* Cd6ZnS7 (R3), neutral Cd vacancy (site 2 of 2), 28-atom cell, from the pure elements: PET-OMat-S (machine-learned potential) formation energy 4.04 eV